Relaxed structures from a DFT study of C on P's site next to P on In's site in InP (F-43m)

They can include metastable forms and reference structures, such as a clean host or a free molecule. Learned potentials proposed many of the starting structures, and made any amorphous part.

A periodic cell (CIn127P128, charge +1), relaxed in HSE06:
256
Lattice="-11.8044 11.8044 11.8044 11.8044 -11.8044 11.8044 11.8044 11.8044 -11.8044" pbc="T T T"
In 8.86 11.802 -8.851
P 13.28 7.375 -7.374
P 10.332 10.33 -7.379
In 11.805 5.903 -5.896
In 17.706 5.892 -5.884
In 14.759 8.824 -5.873
In 8.846 8.863 -5.912
In 8.83 14.761 -5.931
P 7.327 10.342 -4.48
P 7.371 4.441 -4.434
P 13.288 4.424 -4.421
P 19.163 4.408 -4.397
P 16.222 7.33 -4.379
P 10.319 7.384 -4.433
P 13.28 10.325 -4.424
P 4.426 13.28 -4.424
P 10.311 13.286 -4.446
In 5.9 2.958 -2.957
In 8.853 5.906 -2.955
In 11.805 8.847 -2.952
In 5.892 8.865 -2.964
In 8.829 11.807 -2.98
In 17.689 2.934 -2.898
In 11.832 2.957 -2.929
In 14.765 5.823 -2.872
In 2.96 11.814 -2.931
In 5.909 14.763 -2.944
P 7.376 1.476 -1.477
P 10.332 4.426 -1.475
P 4.422 4.454 -1.503
P 7.371 7.385 -1.49
P 13.288 7.372 -1.473
P 4.426 10.328 -1.468
P 10.312 10.328 -1.496
P 1.474 13.28 -1.468
P 7.379 13.281 -1.474
P 4.427 16.233 -1.474
P 13.337 1.489 -1.443
P 19.048 1.432 -1.342
P 16.187 4.293 -1.342
In 0 0.005 0.004
In 11.858 0.059 0.021
In 20.604 2.934 0.017
In 2.951 2.966 -0.015
In 8.846 2.958 -0.007
In 17.689 5.848 0.017
In 5.9 5.908 -0.007
In 11.832 5.88 -0.006
In 8.86 8.844 -0.005
In 2.944 8.85 0.007
In -0.003 11.798 0.007
In 5.907 11.804 0.009
In 11.793 11.803 -0.012
In 2.951 14.76 0.009
In 2.949 20.647 -0.012
In 17.447 0.092 0.259
In 14.847 2.692 0.259
P 7.37 -1.477 1.475
P 19.149 -1.418 1.462
P 4.421 1.481 1.47
P 10.325 1.476 1.475
P 22.127 1.477 1.474
P 19.048 4.293 1.519
P 1.475 4.429 1.472
P 7.376 4.428 1.475
P 13.337 4.394 1.462
P 4.428 7.377 1.477
P 10.348 7.36 1.469
P 16.232 7.372 1.474
P 1.46 10.314 1.483
P 7.386 10.321 1.475
P -1.477 13.281 1.477
P 4.432 13.285 1.481
P 10.327 13.279 1.474
P 1.467 16.24 1.475
P 4.425 19.181 1.474
P 13.53 -1.225 1.627
C 15.991 1.236 1.715
P 14.956 0.201 2.75
In 8.833 0.009 2.942
In 17.447 2.692 2.859
In 0 2.947 2.946
In 11.858 2.93 2.892
In 8.881 5.878 2.948
In -0.03 8.824 2.948
In 11.803 8.858 2.949
In 0.004 20.657 2.949
In 5.895 -2.954 2.957
In 11.886 -2.869 2.989
In 2.951 -0.004 2.955
In 5.893 2.956 2.951
In 2.949 5.902 2.951
In 14.753 5.909 2.953
In 5.914 8.843 2.953
In -2.952 11.802 2.951
In 2.947 11.8 2.951
In 8.853 11.804 2.953
In -0.011 14.768 2.953
In 5.917 14.77 2.951
In 2.951 17.706 2.953
P 16.079 -1.225 4.176
P 13.53 1.324 4.176
P 7.379 -4.427 4.433
P 19.131 -4.373 4.413
P 4.418 -1.49 4.441
P 10.329 -1.46 4.411
P 1.479 1.481 4.431
P 7.37 1.476 4.428
P 19.149 1.489 4.369
P -1.482 4.424 4.418
P 4.427 4.435 4.435
P 10.382 4.376 4.413
P 16.244 4.394 4.369
P 1.471 7.375 4.426
P 7.398 7.361 4.427
P 13.281 7.382 4.426
P -1.478 10.325 4.426
P 4.432 10.325 4.423
P 10.326 10.329 4.431
P -4.418 13.28 4.435
P 1.471 13.286 4.423
P 7.38 13.284 4.427
P 4.43 16.233 4.427
P -1.492 16.252 4.427
In 14.718 -2.869 5.82
In 11.886 -0.038 5.82
In 17.685 0.059 5.848
In 14.814 2.93 5.848
In 11.8 -5.902 5.906
In 17.697 -5.889 5.89
In 8.853 -2.955 5.906
In 0.004 0.002 5.903
In 5.895 -0.006 5.905
In 8.866 2.942 5.89
In 2.949 2.963 5.913
In -0.006 5.903 5.901
In 5.907 5.909 5.912
In 11.814 5.895 5.892
In 17.712 5.88 5.874
In -2.95 8.847 5.901
In 2.953 8.852 5.898
In 8.854 8.854 5.908
In -5.89 11.803 5.913
In -0.001 11.806 5.898
In 5.898 11.809 5.901
In 11.775 11.808 5.931
In -2.944 14.76 5.912
In 2.955 14.751 5.901
In 8.843 14.755 5.92
P 16.215 -4.353 7.304
P 10.402 1.46 7.304
P 13.293 4.376 7.324
P 13.273 -7.376 7.378
P 10.325 -4.43 7.381
P 7.379 -1.482 7.378
P 13.295 -1.46 7.377
P 4.425 1.477 7.379
P -4.427 4.426 7.374
P 1.475 4.448 7.394
P 7.392 4.42 7.37
P -1.469 7.384 7.387
P 4.432 7.397 7.396
P 10.335 7.368 7.371
P 16.237 7.36 7.358
P -4.406 10.328 7.394
P 1.476 10.33 7.374
P 7.374 10.337 7.384
P 13.276 10.329 7.38
P -7.377 13.279 7.379
P -1.456 13.286 7.396
P 4.428 13.282 7.383
P 10.281 13.271 7.425
In 14.75 -5.864 8.815
In 8.891 -0.005 8.815
In 5.909 2.949 8.847
In 11.816 2.942 8.84
In -0.01 2.956 8.846
In 8.856 5.902 8.85
In 14.758 5.878 8.825
In -5.898 8.844 8.846
In 2.948 11.802 8.846
In 11.786 -8.854 8.863
In 8.842 -5.913 8.864
In 5.902 -2.969 8.863
In 11.8 -2.955 8.853
In 2.951 -0.002 8.854
In -2.948 5.906 8.853
In 2.954 5.931 8.877
In 0.009 8.863 8.86
In 5.908 8.882 8.876
In 11.798 8.854 8.852
In -8.856 11.804 8.854
In -2.923 11.807 8.877
In 8.774 11.814 8.932
P 13.279 -10.325 10.327
P 10.298 -7.397 10.348
P 7.358 -4.457 10.348
P 13.273 -4.427 10.327
P 4.43 -1.476 10.327
P 10.328 -1.482 10.327
P 1.467 1.476 10.32
P 7.405 1.471 10.301
P -1.468 4.441 10.335
P 4.427 4.425 10.327
P 10.336 4.42 10.315
P -4.413 7.385 10.335
P 7.377 7.381 10.329
P 13.279 7.361 10.308
P -7.378 10.321 10.32
P 10.323 10.337 10.332
P 1.489 7.431 10.38
P -1.423 10.342 10.38
P 4.44 10.386 10.361
In 11.786 -5.912 11.805
In 2.955 -2.95 11.808
In 8.843 -2.969 11.805
In 5.917 0 11.789
In 2.951 2.942 11.799
In 8.859 2.949 11.797
In -2.945 2.958 11.806
In -5.895 5.908 11.806
In 0.012 5.915 11.814
In 5.909 5.895 11.797
In 11.794 5.909 11.8
In -2.938 8.865 11.814
In 3.009 8.907 11.826
In 8.83 8.882 11.798
In -5.911 11.804 11.799
P 10.281 -4.474 13.289
P 1.471 -1.472 13.274
P 7.38 -1.476 13.276
P 4.432 1.47 13.275
P 1.474 4.419 13.28
P 7.379 4.425 13.279
P -4.4 4.454 13.285
P 4.426 7.375 13.28
P 10.311 7.397 13.274
P -1.403 7.451 13.295
P -10.325 10.325 13.274
In 8.774 -5.981 14.746
In 2.96 5.882 14.746
In 5.88 8.907 14.697
In 5.898 -2.95 14.751
In 2.947 0 14.76
In -0.003 2.944 14.762
In 5.907 2.942 14.755
In -2.913 5.941 14.76
In 8.829 5.931 14.752
P 7.374 -4.433 16.223
P 4.432 -1.472 16.235
P 1.46 1.468 16.246
P -1.477 4.428 16.237
P 4.426 4.419 16.232
P 1.49 7.378 16.216
In 2.953 -2.947 17.707
In 2.944 2.944 17.709

A periodic cell (CIn127P128, net moment 1 μB), relaxed in HSE06:
256
Lattice="-11.8044 11.8044 11.8044 11.8044 -11.8044 11.8044 11.8044 11.8044 -11.8044" pbc="T T T"
In 8.88 11.836 -8.868
P 10.378 10.335 -7.452
In 8.895 8.865 -5.953
In 5.906 5.903 -5.904
In 5.908 11.803 -5.908
P 7.399 10.32 -4.453
P 7.371 4.423 -4.424
P 4.421 7.362 -4.42
P 10.335 7.388 -4.446
P 4.43 13.28 -4.428
In 11.81 2.978 -2.979
In 8.857 5.907 -2.966
In 14.755 5.909 -2.971
In 5.914 8.848 -2.967
In 11.809 8.86 -2.962
In 2.954 11.802 -2.953
In 8.856 11.801 -2.96
In 5.894 2.946 -2.943
In 17.72 2.943 -2.944
In 2.942 5.884 -2.94
In 5.902 14.757 -2.948
In 2.959 17.721 -2.925
P 7.382 1.477 -1.476
P 13.275 1.489 -1.49
P 4.378 4.375 -1.458
P 10.329 4.432 -1.484
P 16.232 4.429 -1.486
P 1.474 7.379 -1.475
P 7.365 7.358 -1.478
P 13.281 7.379 -1.483
P 4.437 10.324 -1.485
P 10.326 10.324 -1.478
P 1.476 13.276 -1.474
P 7.38 13.278 -1.479
P 4.427 16.23 -1.466
P 19.2 1.473 -1.448
P 1.497 19.201 -1.431
In 11.809 0.005 -0.003
In 17.707 -0.005 0.007
In 2.911 2.877 0.037
In 8.857 2.954 -0.001
In 14.755 2.954 -0.007
In 0.005 5.902 0.007
In 5.878 5.873 -0.001
In 11.805 5.905 -0.006
In 8.845 8.843 -0.006
In 2.956 8.855 -0.003
In 5.905 11.803 -0.003
In 2.949 14.752 0.007
P -1.38 1.38 1.41
P 7.375 -1.479 1.477
P 19.197 -1.463 1.479
P 4.396 1.416 1.48
P 10.332 1.479 1.477
P 16.228 1.477 1.474
P 1.463 4.411 1.479
P 7.36 4.407 1.479
P 13.279 4.428 1.473
P 4.427 7.375 1.477
P 10.321 7.37 1.474
P 1.482 10.331 1.479
P 7.379 10.326 1.475
P -1.479 13.276 1.477
P 4.433 13.277 1.479
P 1.479 16.234 1.477
P -1.416 19.213 1.48
In 2.71 -0.117 2.683
In 0.117 20.899 2.683
In 8.854 -0.006 2.946
In -0.032 2.924 2.936
In 5.875 2.918 2.948
In 2.946 5.894 2.944
In 14.754 5.903 2.949
In 11.8 8.851 2.946
In 8.853 11.807 2.949
In 0.006 14.754 2.946
In -2.918 17.734 2.948
In 2.943 17.746 2.939
In 14.754 -0.001 2.953
In 11.805 2.957 2.957
In 17.703 2.955 2.953
In 8.842 5.895 2.953
In 0.001 8.855 2.953
In 5.906 8.851 2.957
In -2.957 11.804 2.957
In 2.968 11.8 2.965
In 5.9 14.764 2.956
P 4.306 -1.44 4.299
P 1.44 19.302 4.299
P 7.358 -4.416 4.413
P 10.329 -1.481 4.427
P 16.231 -1.481 4.426
P 1.47 1.426 4.352
P 7.371 1.467 4.42
P 13.281 1.479 4.431
P 19.185 1.48 4.419
P -1.48 4.423 4.419
P 4.424 4.42 4.419
P 10.327 4.434 4.437
P 16.227 4.43 4.43
P -4.43 7.382 4.43
P 1.481 7.377 4.426
P 7.384 7.383 4.44
P 13.275 7.378 4.426
P -1.48 10.328 4.431
P 10.327 10.329 4.427
P -4.434 13.281 4.437
P 1.481 13.279 4.427
P 7.383 13.282 4.436
P -1.467 16.237 4.42
P 4.415 16.25 4.413
P -4.42 19.185 4.419
P 4.457 10.334 4.454
In 2.938 -2.938 5.849
In 5.827 -0.011 5.823
In 0.011 17.782 5.823
In 5.898 -5.899 5.897
In 11.805 -5.946 5.948
In 8.842 -2.955 5.896
In 14.756 -2.961 5.905
In -0.003 0.002 5.875
In 11.804 -0.003 5.9
In 2.939 2.91 5.851
In 8.846 2.948 5.9
In -2.954 2.953 5.901
In 14.753 2.959 5.912
In -5.903 5.903 5.905
In 0.001 5.896 5.897
In 5.901 5.898 5.9
In 11.803 5.915 5.921
In -2.959 8.856 5.912
In 2.961 8.853 5.905
In 8.861 8.862 5.922
In -5.915 11.805 5.92
In 0.003 11.804 5.9
In 5.946 11.803 5.948
In -2.948 14.763 5.901
In 2.955 14.767 5.896
P 4.411 -4.411 7.348
P 7.334 -1.467 7.33
P 1.467 16.274 7.33
P 7.378 -7.378 7.379
P 10.323 -4.432 7.381
P 1.473 -1.473 7.359
P 13.281 -1.479 7.377
P -1.472 1.472 7.367
P 4.416 1.47 7.358
P 10.325 1.473 7.373
P -4.428 4.428 7.38
P 1.485 4.405 7.351
P 7.381 4.433 7.381
P 13.281 4.44 7.396
P -7.378 7.378 7.383
P -1.476 7.374 7.377
P 4.442 7.383 7.384
P 10.34 7.406 7.411
P -4.44 10.327 7.396
P 1.479 10.328 7.377
P -7.406 13.269 7.411
P -1.473 13.284 7.373
P 4.432 13.286 7.381
P 13.259 -7.455 7.459
P 7.455 10.35 7.459
In 5.895 -2.951 8.834
In 2.944 -0.004 8.842
In 8.826 -0.006 8.825
In 0.003 2.948 8.844
In 5.897 2.947 8.839
In 2.957 5.89 8.838
In 8.861 -5.916 8.861
In 11.8 -2.951 8.852
In 11.803 2.946 8.853
In -2.953 5.902 8.857
In 8.858 5.91 8.861
In -5.917 8.845 8.879
In 0.002 8.85 8.852
In 5.92 8.862 8.864
In 11.851 8.856 8.892
In -8.856 11.758 8.892
In -2.946 11.806 8.853
In 2.951 11.808 8.852
In 11.788 -8.965 8.971
In 8.965 11.821 8.971
P 7.375 -4.428 10.318
P 4.425 -1.476 10.321
P 10.315 -1.471 10.314
P 1.48 1.479 10.326
P 7.372 1.475 10.32
P -1.474 4.424 10.325
P 4.446 4.44 10.327
P 10.327 4.422 10.328
P -4.426 7.377 10.339
P 1.48 7.367 10.32
P 7.43 7.427 10.346
P -1.472 10.328 10.33
P 4.425 10.33 10.33
P 10.331 -7.396 10.356
P -7.397 10.307 10.373
P 10.602 10.426 10.539
P -10.427 13.007 10.539
In 5.905 -5.905 11.8
In 8.85 -2.951 11.798
In 2.949 -2.949 11.8
In -0.007 0.007 11.8
In 5.9 -0.001 11.799
In 11.799 -0.004 11.802
In 8.85 2.947 11.803
In -2.969 2.969 11.804
In 2.961 2.959 11.799
In 0.002 5.899 11.802
In 5.931 5.926 11.803
In 11.807 5.897 11.796
In -5.955 5.954 11.814
In 2.949 8.848 11.802
In -2.948 8.855 11.811
In 8.927 8.893 11.842
In -5.898 11.801 11.796
In 8.886 -8.886 11.85
In -9.048 9.048 11.901
P -11.521 11.521 12.034
C -10.467 10.467 13.034
P -7.466 7.466 13.246
P 7.382 -7.382 13.283
P 4.426 -4.426 13.277
P 10.327 -4.424 13.279
P 1.471 -1.471 13.277
P 7.376 -1.475 13.277
P -1.486 1.486 13.275
P 4.434 1.483 13.279
P 1.479 4.425 13.279
P 7.397 4.444 13.284
P -4.455 4.455 13.275
P -1.473 7.371 13.284
P 4.429 7.377 13.281
P 1.473 10.322 13.284
In -5.942 8.861 14.743
In 5.91 8.858 14.748
In 8.849 -5.899 14.757
In 5.901 -2.949 14.753
In 2.953 0.005 14.751
In -0.003 2.952 14.754
In 5.91 2.962 14.758
In -2.96 5.904 14.76
In 2.953 5.898 14.761
In 0.004 8.836 14.769
P 4.426 -1.471 16.23
P 1.475 1.477 16.231
P -1.478 4.421 16.24
P 4.421 4.42 16.244
P 1.47 7.347 16.258
In 2.957 -2.957 17.7
In 0.012 -0.013 17.702
In -2.945 2.945 17.723
In 2.942 2.944 17.726
P 1.484 -1.484 19.18
P -1.454 1.454 19.199

A periodic cell (CIn127P128, charge -1), relaxed in HSE06:
256
Lattice="-11.8044 11.8044 11.8044 11.8044 -11.8044 11.8044 11.8044 11.8044 -11.8044" pbc="T T T"
In 11.847 8.938 -8.938
In 8.936 11.848 -8.936
P 7.384 7.384 -7.384
P 13.27 7.407 -7.407
P 10.343 10.344 -7.407
P 7.406 13.27 -7.406
In 5.908 5.908 -5.908
In 11.81 5.921 -5.921
In 8.871 8.871 -5.928
In 14.754 8.85 -5.914
In 5.92 11.81 -5.92
In 8.85 14.755 -5.913
P 7.371 4.425 -4.425
P 13.278 4.434 -4.434
P 4.425 7.371 -4.425
P 10.326 7.382 -4.435
P 7.382 10.325 -4.435
P 4.434 13.278 -4.434
In 5.886 2.951 -2.951
In 11.808 2.954 -2.954
In 2.951 5.886 -2.951
In 8.851 5.905 -2.956
In 14.759 5.9 -2.952
In 5.905 8.851 -2.956
In 11.804 8.854 -2.957
In 2.954 11.808 -2.953
In 8.854 11.804 -2.957
In 5.9 14.759 -2.952
In 17.721 2.938 -2.938
In 2.938 17.721 -2.938
P 7.371 1.476 -1.476
P 13.282 1.474 -1.474
P 19.204 1.473 -1.473
P 4.364 4.364 -1.466
P 10.329 4.428 -1.477
P 16.235 4.424 -1.476
P 1.476 7.37 -1.475
P 7.353 7.353 -1.471
P 13.28 7.378 -1.477
P 4.428 10.328 -1.477
P 10.32 10.32 -1.475
P 1.474 13.282 -1.474
P 7.378 13.28 -1.477
P 4.424 16.235 -1.475
P 1.473 19.204 -1.473
C 1.439 1.437 -1.435
P 0.434 0.435 -0.435
In 2.793 2.793 -0.13
In 5.886 -0.001 0.001
In 11.807 -0.004 0.004
In 17.723 0.005 -0.005
In 8.85 2.948 -0.005
In 14.759 2.952 0.005
In -0.001 5.885 0.001
In 5.86 5.86 -0.007
In 11.805 5.903 0.001
In 8.839 8.839 -0.002
In 2.948 8.85 -0.005
In -0.004 11.806 0.004
In 5.903 11.805 0.001
In 11.8 11.8 -0.002
In 2.952 14.759 0.005
In 0.005 17.723 -0.005
P 1.401 -1.329 1.33
P -1.331 1.401 1.333
P 4.373 1.474 1.429
P 1.473 4.372 1.429
P 7.371 -1.475 1.475
P 13.279 -1.484 1.484
P 19.211 -1.461 1.461
P 10.329 1.475 1.476
P 16.236 1.475 1.476
P 7.368 4.419 1.47
P 13.283 4.434 1.482
P -1.475 7.371 1.475
P 4.419 7.368 1.47
P 10.326 7.376 1.478
P 1.475 10.328 1.476
P 7.376 10.326 1.478
P -1.484 13.279 1.484
P 4.434 13.283 1.482
P 1.475 16.236 1.476
P -1.461 19.211 1.46
In 17.732 -2.934 2.934
In 2.913 -0.032 2.902
In -0.033 2.914 2.903
In 5.861 2.939 2.913
In 2.939 5.861 2.912
In 8.845 5.897 2.948
In -0.002 8.847 2.95
In 5.897 8.844 2.948
In -2.934 17.732 2.934
In 5.893 -2.953 2.953
In 11.807 -2.966 2.966
In 8.848 -0.002 2.95
In 14.761 -0.001 2.951
In 11.804 2.953 2.952
In 17.718 2.95 2.954
In -2.953 5.893 2.953
In 14.755 5.916 2.966
In 11.803 8.854 2.957
In -2.966 11.807 2.966
In 2.953 11.804 2.952
In 8.854 11.803 2.957
In 0 14.761 2.951
In 5.916 14.755 2.966
In 2.95 17.718 2.954
P 7.378 -4.428 4.428
P 4.414 -1.47 4.414
P 10.327 -1.478 4.429
P 16.239 -1.479 4.422
P 1.473 1.473 4.405
P 7.356 1.479 4.406
P 13.282 1.476 4.427
P -1.47 4.415 4.415
P 4.419 4.419 4.417
P 10.327 4.43 4.427
P 16.233 4.429 4.428
P -4.428 7.378 4.428
P 1.479 7.356 4.406
P 7.376 7.376 4.426
P 13.283 7.398 4.449
P -1.478 10.327 4.429
P 4.43 10.327 4.427
P 10.329 10.329 4.434
P 1.476 13.282 4.427
P 7.398 13.283 4.449
P -1.479 16.239 4.422
P 4.429 16.233 4.428
P 13.275 -4.452 4.452
P -4.451 13.275 4.451
In 5.91 -5.909 5.909
In 11.812 -5.946 5.946
In 8.857 -2.96 5.907
In 14.76 -2.954 5.9
In 0.005 0.005 5.886
In 5.893 -0.005 5.892
In 11.804 0 5.902
In 2.938 2.938 5.888
In 8.839 2.95 5.889
In 14.757 2.955 5.905
In -5.909 5.91 5.909
In -0.005 5.893 5.892
In 5.896 5.896 5.894
In 11.8 5.912 5.911
In 2.95 8.839 5.889
In -2.96 8.857 5.907
In 8.851 8.851 5.912
In -5.945 11.812 5.945
In 0.001 11.804 5.902
In 5.912 11.8 5.911
In 11.803 11.803 5.92
In -2.954 14.76 5.9
In 2.955 14.757 5.905
P 7.387 -7.386 7.386
P 13.271 -7.442 7.442
P 4.429 -4.428 7.376
P 10.335 -4.437 7.386
P 1.475 -1.476 7.372
P 7.377 -1.477 7.374
P 13.282 -1.476 7.376
P -1.476 1.475 7.372
P 4.424 1.475 7.374
P 10.322 1.478 7.371
P -4.428 4.429 7.376
P 1.475 4.424 7.374
P 7.376 4.428 7.375
P 13.28 4.43 7.38
P -7.386 7.387 7.386
P -1.477 7.377 7.374
P 4.428 7.376 7.375
P 10.334 7.389 7.389
P -4.436 10.335 7.386
P 1.479 10.322 7.371
P 7.389 10.334 7.39
P -7.441 13.271 7.441
P -1.476 13.282 7.376
P 4.43 13.28 7.38
In 2.952 -0.005 8.849
In -0.005 2.952 8.849
In 5.899 2.952 8.85
In 2.952 5.899 8.85
In 8.892 -5.944 8.865
In 5.916 -2.966 8.854
In 11.809 -2.954 8.857
In 8.852 0 8.851
In 11.799 2.955 8.852
In -2.965 5.915 8.854
In 8.85 5.913 8.854
In 5.913 8.85 8.854
In -5.943 8.892 8.865
In 0 8.852 8.851
In 11.77 8.901 8.891
In -2.954 11.809 8.857
In 2.955 11.799 8.852
In 8.902 11.77 8.891
In 11.935 -9.013 9.013
In -9.011 11.935 9.013
P 10.376 -7.432 10.331
P 7.398 -4.449 10.326
P 4.434 -1.482 10.326
P 10.328 -1.476 10.329
P 1.474 1.474 10.327
P 7.378 1.477 10.328
P -1.482 4.433 10.326
P 4.433 4.433 10.331
P 10.328 4.432 10.329
P -4.449 7.398 10.326
P 1.477 7.377 10.328
P 7.404 7.404 10.338
P -1.476 10.328 10.329
P 4.432 10.328 10.329
P -7.431 10.375 10.331
P 10.47 10.47 10.403
In 8.902 -8.891 11.838
In 5.912 -5.911 11.809
In 2.953 -2.952 11.805
In 8.854 -2.957 11.806
In 5.903 -0.001 11.804
In -2.953 2.953 11.805
In 2.953 2.953 11.801
In 8.854 2.956 11.805
In -5.911 5.913 11.809
In -0.001 5.902 11.804
In 5.92 5.92 11.799
In -8.891 8.903 11.837
In -2.957 8.854 11.806
In 2.957 8.854 11.805
In 8.934 8.935 11.76
P 7.39 -7.39 13.275
P 4.43 -4.427 13.281
P 1.475 -1.476 13.28
P 7.376 -1.478 13.283
P -1.476 1.475 13.28
P 4.428 1.477 13.28
P -4.427 4.43 13.281
P 1.477 4.428 13.28
P 7.382 4.434 13.283
P -7.391 7.39 13.274
P -1.477 7.376 13.283
P 4.434 7.382 13.283
In 5.897 -2.948 14.764
In 2.948 0.005 14.759
In 0.005 2.947 14.759
In 5.905 2.956 14.758
In -2.948 5.897 14.765
In 2.956 5.905 14.758
P 4.418 -1.47 16.241
P 1.475 1.475 16.239
P -1.47 4.418 16.241
P 4.425 4.424 16.238
In 2.939 -2.912 17.749
In -2.912 2.939 17.749
In 2.951 2.951 17.723
P 1.473 -1.429 19.237
P -1.429 1.473 19.237
